Relaxed structures from a DFT study of the ligand transfer F* + BCl3 → Cl* + BFCl2, which hands Cl to a top Hf atom (originally bonded to 6 F) on amorphous HfF4

They can include metastable forms and reference structures, such as a clean host or a free molecule. Learned potentials proposed many of the starting structures, and made any amorphous part.

A slab (BCl3F84Hf21), relaxed in r2SCAN+rVV10 with the first 41 atoms held:
109
Lattice="11.8 0 0 0 11.8 0 0 0 27.5" pbc="T T F"
F 5.717 9.584 6
F 1.492 7.548 6.907
F 9.397 2.659 7.144
F 1.214 11.111 7.293
F 5.964 4.958 7.647
F 2.848 3.16 7.697
F 9.274 11.02 7.718
F 5.382 11.571 7.737
F 3.58 6.214 7.822
F 3.494 8.928 7.803
Hf 5.394 9.531 7.841
F 5.854 7.575 8.051
F 11.416 1.073 8.326
F 5.754 2.096 8.572
F 0.294 3.442 8.555
F 7.288 9.639 8.612
F 8.407 6.707 8.658
Hf 2.073 7.484 8.687
Hf 10.201 2.698 8.822
F 10.072 4.825 8.817
F 11.653 7.276 8.796
F 3.118 0.094 8.944
F 1.584 5.478 9.087
Hf 5.205 5.897 9.073
Hf 1.021 11.507 9.11
F 1.482 9.423 9.271
Hf 2.189 3.504 9.42
Hf 8.826 10.73 9.517
Hf 5.036 0.693 9.615
F 9.318 0.978 9.594
F 9.474 8.8 9.646
Hf 9.971 6.732 9.745
F 4.931 10.3 9.732
F 11.016 10.793 9.744
F 8.427 3.249 9.844
F 3.878 7.447 9.807
F 1.375 1.622 9.867
F 7.02 11.754 9.894
F 3.743 4.77 10.005
F 3.712 2.307 10.123
F 6.196 4.356 10.172
F 6.273 6.847 10.537
F 10.865 2.771 10.873
F 1.663 7.33 10.866
F 10.911 5.33 10.997
F 1.719 11.214 11.132
F 6.021 1.928 11.168
F 11.093 7.778 11.23
F 1.296 3.8 11.306
F 8.683 6.658 11.336
F 4.144 0.237 11.477
Hf 7.343 3.403 11.542
F 7.385 8.912 11.541
F 9.021 11.047 11.592
F 8.413 1.656 12.011
F 11.292 0.399 12.106
F 9.15 4.088 12.215
F 6.879 5.18 12.38
Hf 11.34 3.986 12.48
Hf 6.969 7.288 12.497
F 2.304 9.229 12.504
F 4.933 7.178 12.645
Hf 0.798 7.776 12.632
F 0.636 5.708 12.819
F 11.563 9.567 12.832
Hf 2.879 11.155 12.796
F 4.64 10.109 12.88
F 2.375 1.364 13.044
Hf 9.679 0.488 13.109
F 4.184 4.458 13.29
F 10.529 2.381 13.45
F 6.777 2.954 13.5
F 2.514 6.934 13.551
F 10.858 7.318 13.626
F 1.117 3.387 13.75
F 4.612 1.486 13.819
F 8.462 6.968 13.873
F 6.682 8.819 13.94
F 9.482 10.432 14.007
F 6.569 11.538 13.976
F 1.265 11.06 14.068
F 10.452 4.853 14.195
Hf 3.092 2.899 14.321
Hf 4.166 6.269 14.523
F 6.141 6.252 14.461
F 8.382 1.262 14.593
F 0.936 8.532 14.676
F 10.935 0.283 14.782
F 3.573 11.003 14.793
F 4.247 8.392 14.873
Hf 5.419 10.08 14.902
Hf 11.397 10.071 14.922
Hf 6.384 1.655 15.055
F 2.796 4.743 15.172
Hf 9.97 6.508 15.313
F 4.907 3.107 15.453
F 10.161 8.542 15.68
F 2.499 1.958 15.818
F 5.516 0.12 16.071
F 11.596 6.261 16.224
F 4.29 6.345 16.394
F 6.189 9.43 16.509
F 7.108 2.341 16.635
F 0.239 10.366 16.656
Cl 8.389 5.637 16.764
Cl 8.819 11.217 17.061
F 8.528 8.779 18.053
B 8.128 10.019 18.163
Cl 7.053 10.51 19.424

A slab (BCl3F84Hf21), relaxed in r2SCAN+rVV10 with the first 41 atoms held:
109
Lattice="11.8 0 0 0 11.8 0 0 0 27.5" pbc="T T F"
F 5.717 9.584 6
F 1.492 7.548 6.907
F 9.397 2.659 7.144
F 1.214 11.111 7.293
F 5.964 4.958 7.647
F 2.848 3.16 7.697
F 9.274 11.02 7.718
F 5.382 11.571 7.737
F 3.58 6.214 7.822
F 3.494 8.928 7.803
Hf 5.394 9.531 7.841
F 5.854 7.575 8.051
F 11.416 1.073 8.326
F 5.754 2.096 8.572
F 0.294 3.442 8.555
F 7.288 9.639 8.612
F 8.407 6.707 8.658
Hf 2.073 7.484 8.687
Hf 10.201 2.698 8.822
F 10.072 4.825 8.817
F 11.653 7.276 8.796
F 3.118 0.094 8.944
F 1.584 5.478 9.087
Hf 5.205 5.897 9.073
Hf 1.021 11.507 9.11
F 1.482 9.423 9.271
Hf 2.189 3.504 9.42
Hf 8.826 10.73 9.517
Hf 5.036 0.693 9.615
F 9.318 0.978 9.594
F 9.474 8.8 9.646
Hf 9.971 6.732 9.745
F 4.931 10.3 9.732
F 11.016 10.793 9.744
F 8.427 3.249 9.844
F 3.878 7.447 9.807
F 1.375 1.622 9.867
F 7.02 11.754 9.894
F 3.743 4.77 10.005
F 3.712 2.307 10.123
F 6.196 4.356 10.172
F 6.273 6.847 10.537
F 10.865 2.78 10.872
F 1.66 7.326 10.867
F 10.912 5.333 10.997
F 1.726 11.212 11.131
F 6.022 1.927 11.167
F 11.091 7.78 11.232
F 1.294 3.809 11.307
F 8.684 6.657 11.337
F 4.15 0.238 11.478
Hf 7.344 3.402 11.54
F 7.387 8.908 11.541
F 9.023 11.039 11.595
F 8.418 1.657 12.002
F 11.288 0.416 12.076
F 9.149 4.091 12.213
F 6.878 5.178 12.38
Hf 11.336 3.99 12.482
Hf 6.969 7.284 12.498
F 2.309 9.223 12.499
F 4.934 7.17 12.648
Hf 0.798 7.781 12.631
F 0.617 5.717 12.833
F 11.57 9.581 12.825
Hf 2.89 11.149 12.795
F 4.642 10.1 12.876
F 2.374 1.36 13.047
Hf 9.688 0.489 13.1
F 4.183 4.449 13.295
F 10.525 2.386 13.449
F 6.773 2.952 13.495
F 2.511 6.927 13.549
F 10.85 7.351 13.634
F 1.117 3.388 13.749
F 4.612 1.483 13.808
F 8.46 6.953 13.879
F 6.682 8.809 13.939
F 9.485 10.438 14.025
F 6.562 11.532 13.974
F 1.281 11.051 14.069
F 10.436 4.863 14.197
Hf 3.09 2.893 14.322
F 6.138 6.238 14.467
Hf 4.163 6.265 14.526
F 8.374 1.257 14.567
F 10.97 0.286 14.741
F 0.941 8.536 14.677
F 3.58 11 14.793
F 4.241 8.384 14.871
Hf 5.422 10.065 14.914
Hf 11.405 10.076 14.918
Hf 6.38 1.638 15.037
F 2.799 4.734 15.178
Hf 9.975 6.522 15.317
F 4.916 3.088 15.458
F 10.163 8.559 15.706
F 2.502 1.952 15.822
F 5.513 0.122 16.069
F 11.616 6.264 16.199
F 4.287 6.343 16.397
F 6.196 9.428 16.505
F 7.139 2.296 16.63
F 0.227 10.406 16.654
Cl 8.409 5.735 16.834
F 10.008 1.895 16.862
Cl 8.853 11.329 17.222
B 9.358 1.149 17.719
Cl 9.055 1.707 19.326
